Simulation summary

amorphous In-Ga-Zn oxide (In:Ga:Zn = 1:1:4), Ga atom (bonded to 4 O at 1.81 to 1.84 Å), defect-free, quenched sample 4; HSE06 on r²SCAN geometries (remark: such values missed their lab check; a learned potential made the glass); C_Q(⁷¹Ga) -11.7 MHz
organosilicate glass (SiCOH) with two methyl groups to three Si (modelled as Si27C18O45H54), reaction Si-O + HF → Si-F + H-O of one molecule with one Si-O bond, at one 1.63 Å bond picked as typical, with the attacked Si bonded to 3 O and 1 C, and the leaving O to 2 Si at an angle of 148° to the bond; PBE0-D3(BJ) on r²SCAN+rVV10 geometries (remark: the glass is a bond-switching model); calculated zone-centre energy gap of the cell prior to the molecule's arrival 7.88 eV; calculated zone-centre energy gap of the cell before the neighbouring molecule reacts 7.91 eV; calculated zone-centre energy gap of the cell at the product geometry 8.00 eV
dried amorphous SiO2, with strained, exposed Si and 1.4 free OH per nm², C atom (in C6H10; bonded to 2 C, and to O of the surface) of reacted 3-hexyne (inserted into a surface Si-O bond), coverage 0.69 per nm²; r²SCAN ΔSCF on r²SCAN+rVV10 geometries (remark: its lab check passed, but had no case like this; one small patch, and a learned potential made the glass; the surface is metastable, as it has a lower form; other products may be lower); C 1s binding energy (referenced to the vacuum level of the adsorbate-free surface, calibrated to one measured line) 291.92 eV
breaking of the Si-O bond in a cluster model of SiO2, Si(OSiH3)(OH)2-OSiH3, on reaction with HF in the aqueous phase, microsolvated by 6 extra waters, 1 mol/L etchant, associative route; ωB97M-V/SMD//B3LYP-D4 (remark: this method missed its lab check); gas-phase electronic term ΔE‡_gas of the Gibbs energy of activation at 25 °C -32.1 kJ/mol; ΔΔG‡_solv (continuum model, 25 °C) 7.6 kJ/mol; ZPE contribution to ΔG‡ at 25 °C 19.3 kJ/mol; thermal enthalpy part of the Gibbs energy barrier at 25 °C -6.0 kJ/mol; entropic contribution (−TΔS‡) to the Gibbs free energy of activation at 25 °C 70.5 kJ/mol
a single Ru adatom on Ru(0001) under 3% of biaxial compression; transition-state theory on PBEsol with r²SCAN+rVV10's prefactor (remark: not checked against measurements; functionals disagree on its spin); jump rate per path along the easiest diffusion direction at 25 °C 65000 s⁻¹; jump rate per path along the easiest diffusion direction at 100 °C 2.2e+06 s⁻¹; jump rate per path along the easiest diffusion direction at 250 °C 1.2e+08 s⁻¹; jump rate per path along the easiest diffusion direction at 400 °C 1.1e+09 s⁻¹
wurtzite ZnO (P63mc), N on O's site next to interstitial Zn, charge +2, spin 1/2, about C1 symmetry, nucleus: Zn with 4 O at 1.92 to 2.26 Å, 1 N at 2.11 Å and 5 Zn at 2.48 to 2.65 Å, part of the defect, 2.11 Å from the atom with the most spin; HSE06; Voronoi spin population of the atom 0.001 electrons; integrated s spin density inside the atomic PAW sphere -0.005 electrons; p-orbital spin population in the atom's PAW sphere -0.004 electrons; d-orbital spin population in the atom's PAW sphere 0.008 electrons
polar orthorhombic (Pca21) HfO2 with Lu on 6.25% of the cation sites and compensating vacancies on 1.56% of the O sites, (001) film at 0% biaxial strain, one quasi-random Hf30Lu2O63 cell, single domain, axis 1 the long one and 3 along the polarization as counted from fluorite; r2SCAN (remark: not checked against measurements); d33,f (clamped film, out-of-plane) -2.88 pm/V
polar Pca2₁ HfO2 with cation-site fractions of 6.25% In and 6.25% Ta, unstressed, one Hf28In2Ta2O64 special quasi-random structure, single-domain, long axis labelled 1, positive 3 along the polarization relative to the fluorite parent phase; LDA (remark: not checked against measurements); elastic stiffness constant C44 94 GPa; elastic stiffness constant C55 97 GPa; elastic stiffness constant C66 138 GPa